First-principles data

We ran RPBE on vacancy-mediated Pt diffusion on the Ti sublattice in δ-NTi (path: the lowest for long-range travel) (remark: not checked against measurements) and found that its migration barrier is 3.38 eV, its activation volume for migration (positive when the barrier increases with pressure) is 6.8 Å³, its strain derivative of the migration barrier for biaxial strain in the (001) plane (tensile positive), minimum over orientations is -274 meV/%, its strain derivative of the migration barrier for biaxial strain in the (001) plane (tensile positive), maximum over orientations is -120 meV/%, its minimum strain derivative of the migration barrier over orientations, uniaxial stress along [100] (tensile strain positive) is -112 meV/% and its maximum strain derivative of the migration barrier over orientations, uniaxial stress along [100] (tensile strain positive) is 14 meV/%.